crystal  symmetry  theory  result
rhombohedral HfSn(BO3)2  R-3, rhombohedral  r²SCAN  effective mass of holes in the a–b plane 1.7 m₀; m*_h,∥c 1.6 m₀
orthorhombic Ag5SbS4Br2  Amm2, orthorhombic  r²SCAN  hole effective mass along the a axis 1.8 m₀; m_h* (∥ b) 1.8 m₀; m*_h,∥c 3.2 m₀